optB88-vdW//rev-vdW-DF2 gives the reaction C6H6* → cyclo[CCHCHCHCHCH]* + H* on Si-terminated C49-TiSi2(021) (axes a < c < b) (remark: the same calculation in rev-vdW-DF2 missed its lab check) an activation energy from the adsorbed reactant of 1.25 eV and a transition-state energy referenced to the vapour-phase reactant of 0.67 eV. rev-vdW-DF2 predicts that the decomposition of chemisorbed or physisorbed Ti(CH3)Cl3 to surface-bound Ti(CH2)Cl3 and H on N/Ti-terminated TiN(100) (remark: this method missed its lab check) has an activation energy from the adsorbed reactant of 1.39 eV and a transition-state energy referenced to the vapour-phase reactant of -2.06 eV.